When the reaction Ru(EtCp)* + H* → Ru* + EtCpH* on Ru(10-11) (EtCpH: 1-ethylcyclopentadiene) is calculated with r2SCAN+rVV10//rev-vdW-DF2 (remark: the same calculation in rev-vdW-DF2 missed its lab check; the saddle is only one stage's, and another may be higher; DFT didn't follow the whole path), the barrier height from the separately adsorbed reactants is 2.40 eV.
We ran r2SCAN+rVV10//rev-vdW-DF2 on the reaction CH3C(C)CH3* + O* → CH3C(C)CH2* + OH* on Mo(110) (remark: the same calculation in rev-vdW-DF2 missed its lab check) and found that its barrier height from the separately adsorbed reactants is 1.26 eV.
When the reaction CH3* + O* → CH2* + OH* on Ir(111) is calculated with r2SCAN+rVV10//rev-vdW-DF2 (remark: the same calculation in rev-vdW-DF2 missed its lab check), the barrier height from the separately adsorbed reactants is 1.47 eV.
When the surface step CHCHCHC(CH)CHC* + O* → CCHCHC(CH)CHC* + OH* on the (111) face of rhodium is calculated with rev-vdW-DF2 (remark: this method missed its lab check), the barrier height from the separately adsorbed reactants is 1.46 eV.